{"compound": "electron-impact fragmentation of InCl₂(NH₃) gas into the cation InCl(NH₃)⁺ and the atomic anion Cl⁻", "method": "B2GP-PLYP-D3(BJ)//ωB97X-D3(BJ)", "remark": "not checked against measurements", "thermodynamic threshold energy at 0 K [eV]": 6.87}
{"compound": "the gas-phase ion-pair formation e⁻ + In(C5Me5)Me → In(C5Me5)⁺ + CH3⁻ + e⁻", "method": "r2SCAN-D4//ωB97X-D3(BJ)", "remark": "not checked against measurements", "thermodynamic threshold energy at 0 K [eV]": 7.18}
{"compound": "gas-phase ion-pair formation e⁻ + GeH2(py) → GeH2⁻ + pyridine⁺ + e⁻", "system": "py: pyridine", "method": "CCSD(T)//ωB97X-D3(BJ)", "remark": "not checked against measurements", "thermodynamic threshold energy at 0 K [eV]": 9.19}
{"compound": "the gas-phase dissociative ionization e⁻ + NiCl2(py) → NiCl2⁺ + pyridine + 2 e⁻", "system": "py: pyridine", "method": "B2GP-PLYP-D3(BJ)//ωB97X-D3(BJ)", "remark": "not checked against measurements; a ground state's spin is unsure", "thermodynamic threshold energy at 0 K [eV]": 12.93}
{"compound": "reaction TiCl(OH)(g) + e⁻ → TiCl⁺(g) + OH⁻(g) + e⁻", "method": "ωB97M-V//ωB97X-D3(BJ)", "remark": "not checked against measurements", "thermodynamic threshold energy at 0 K [eV]": 10.44}
{"compound": "gas-phase negative ion formation via e⁻ + InCl(OH₂) → In(OH₂) + Cl⁻", "method": "ωB97M-V//ωB97X-D3(BJ)", "remark": "not checked against measurements", "thermodynamic threshold energy at 0 K [eV]": 1.05}
{"compound": "electron-impact fragmentation of ZrH₂F₂ gas into the cation ZrH₂F⁺ and the atomic anion F⁻", "method": "PBE0-D3(BJ)//ωB97X-D3(BJ)", "remark": "not checked against measurements", "thermodynamic threshold energy at 0 K [eV]": 11.09}
{"compound": "gas-phase dissociative ionization e⁻ + Ir(Me-amd)(C2H4) → Ir(C2H4) + Me-amd⁺ (rearranged) + 2 e⁻", "system": "Me-amd: N,N'-dimethylacetamidinato", "method": "ωB97M-V//ωB97X-D3(BJ)", "remark": "not checked against measurements", "thermodynamic threshold energy at 0 K [eV]": 11.77}